Simulation summary

α-cristobalite SiO2(101) with 4.9 single silanols per nm², band of the bend of OH bonded to La (one mode per cell) at the reacting site before the step La-O-H* + HfCl4 → La-O-HfCl3* + HCl (earlier: LaCp3 binds at O-H and loses Cp as CpH, then H2O replaces the grafted group's Cp with OH, releasing CpH (twice)), 1.6 nm² cell / r²SCAN+rVV10 (remark: such values missed their lab check in r2SCAN+rVV10; other bonds also changed, which the equation doesn't show; less sure, as it couples to atoms that were held) / harm. freq.: 334 cm^-1 / ω_harm (D in place of H): 264 cm^-1
wurtzite GaN (space group P63mc), Mn on Ga's site next to interstitial N, charge -1, Cs symmetry, local vibrational mode: the 2nd highest of 3 / HSE06 at r²SCAN's lattice (remark: may lie within the host's longitudinal optical band) / harm. freq.: 789 cm^-1
orthorhombic HfO2 (space group Pca2_1, #29), complex of a N dopant on an O site and a Sc dopant on a Hf site (N_O–Sc_Hf), charge +3, at a 3-fold site of O, C1 symmetry, local vibrational mode: the highest of 2 / RPBE at r²SCAN's lattice (remark: its lab check passed, but had no case like this) / harm. freq.: 1076 cm^-1
clean p(2×2)-reconstructed Ge(100) surface with asymmetric dimers, band of the antisymmetric N-C stretch of CH3 bonded to N (one mode per cell) at the reacting site after the step SiMe3(NMe2) → SiMe3* + NMe2*, computational cell 1.3 nm² in area / rev-vdW-DF2 (remark: the product may have lower forms) / harm. freq.: 1157 cm^-1
bare Ru(0001), gain peak (mostly the antisymmetric C-H stretch of CH3 bonded to N) in the infrared difference spectrum (after less before, reacting groups only, field normal to the surface, 20 cm-1 line width) of the step NMe2* → MeN=CH2* + H* (earlier: NMe2 is adsorbed alone), 1.0 nm² cell / r²SCAN+rVV10 (remark: such values missed their lab check in r2SCAN+rVV10; the product may have lower forms) / harm. freq.: 3016 cm^-1
clean Mo(110), band of the antisymmetric N-C stretch of CH3 bonded to N (mixed with the rock of CH3 bonded to N; one mode per cell) at the reacting site before the step NMe2* → NMe* + CH3* (earlier: NMe2 is adsorbed alone), computational cell 1.1 nm² in area / DFT-PBEsol (remark: such values missed their lab check in r2SCAN+rVV10) / harm. freq.: 1100 cm^-1
Si(100)-(2×1):H with one H bonded to each Si of every dimer, gain peak (mostly the antisymmetric C-H stretch of CH3 bonded to C) in the infrared difference spectrum (after less before, reacting groups only, field normal to the surface, 20 cm-1 line width) of the step Si-H* + Mo(NtBu)2(NMe2)2 → Si-Mo(NtBu)2(NMe2)* + HNMe2, computational cell 1.2 nm² in area / r²SCAN+rVV10 (remark: the product may have lower forms) / harm. freq.: 3101 cm^-1
OH-terminated α-Al2O3(0001) with 15.3 bridging OH nm⁻², band of the Al-O stretch of OH bonded to two Al and Hf (one mode per cell) at the reacting site before the step O-H* + O-Hf(OH)3* → (O)2Hf(OH)2* + H2O (earlier: HfCl4 binds at O-H and loses Cl as HCl, then H2O replaces the grafted group's Cl with OH, releasing HCl (three times)), computational cell 1.4 nm² in area / DFT-PBEsol (remark: such values missed their lab check in r2SCAN+rVV10; less sure, as it couples to atoms that were held) / harm. freq.: 635 cm^-1
CuAu-I ordered InGaAs2 (space group P-4m2, #115), complex of a Si dopant on an In site and a vacancy on the In sublattice (Si_In–V_In), In and Ga in alternate (001) planes (the real alloy is mostly random), charge -1, Cs symmetry, local vibrational mode: the 2nd highest of 3 / HSE06 at r²SCAN's lattice / harmonic frequency calculated in the 64-atom host supercell with one k-point: 348 cm^-1
amorphous InGaZnO4 slab bearing 6.9 OH per square nanometer of surface, gain peak (mostly the O-H stretch of hydrogen-bonded OH bonded to Si) in the infrared difference spectrum (after less before, reacting groups only, field normal to the surface, 20 cm-1 line width) of the step O-SiH3* + H2O → O-SiH2(OH)* + H2 (earlier: SiH3(NiPr2) binds at O-H and loses NiPr2 as HNiPr2), computational cell 1.2 nm² in area / r²SCAN+rVV10 (remark: such values missed their lab check in r2SCAN+rVV10; one small patch, and a learned potential made the glass; the product may have lower forms) / harm. freq.: 3064 cm^-1
β-Si3N4(0001) with 6.0 NH2 and 6.0 NH per nm², band of the scissor of NH2 bonded to Si (3 modes per cell) at the reacting site before the step N-H* + Mo(NtBu)2(NMe2)2 → N-Mo(NtBu)2(NMe2)* + HNMe2, 1.5 nm² cell / DFT-PBEsol (remark: such values missed their lab check in r2SCAN+rVV10) / intensity-weighted ⟨ν̃_harm⟩: 1442 cm^-1
AlN(10-10), with one NH2 on each top Al and one H on each top N, band of the Al-N stretch of NH2 bonded to Al (mixed with the motion of the slab's own bonds; 5 modes per cell) at the reacting site before the step N-H* + N-Hf(NH2)3* → (N)2Hf(NH2)2* + NH3 (earlier: HfCl4 binds at N-H and loses Cl as HCl, then NH3 replaces the grafted group's Cl with NH2, releasing HCl (three times)), 0.9 nm² cell / DFT-PBEsol (remark: another conformer than in r2SCAN+rVV10) / intensity-weighted ⟨ν̃_harm⟩: 729 cm^-1
clean Ir(111), band of the twist of NH2 bonded to two Ir (the lower in wavenumber of 2 such; one mode per cell) at the reacting site after the step N2H4 → NH2* + NH2* (N2H4 dissociates at its N-N bond), computational cell 1.0 nm² in area / r²SCAN+rVV10 (remark: such values missed their lab check in r2SCAN+rVV10; the product may have lower forms) / harm. freq.: 781 cm^-1 / ω_harm (D in place of H): 552 cm^-1
ZrO2(-111) (monoclinic, clean surface), gain peak (mostly the symmetric C-H stretch of CH3 bonded to N) in the infrared difference spectrum (after less before, reacting groups only, field normal to the surface, 20 cm-1 line width) of the step SiMe3(NMe2) → SiMe3* + NMe2*, computational cell 1.3 nm² in area / r²SCAN+rVV10 (remark: such values missed their lab check in r2SCAN+rVV10; the product may have lower forms) / harm. freq.: 2939 cm^-1
B4 ZnO, complex of a Si dopant on a Zn site and a vacancy on the Zn sublattice (Si_Zn–V_Zn), charge 0, C1 symmetry, local vibrational mode: the 3rd highest of 5 found about its light atoms / HSE06 at r²SCAN's lattice (remark: its lab check passed, but had no case like this; further local modes may be missing) / harm. freq.: 821 cm^-1